DFT results

Calculations on AlLa2Y (P4mm) with rMS-RPBEl yield a calculated band gap Eg of 0.00 eV.